Ni₆Ge₂Si(101̄0) surface (P6̄2m), 5.6 Å thick / optPBE-vdW (remark: doubtful: it includes the strain energy of another functional's geometry) / surface energy per unit area: 1.64 J m⁻²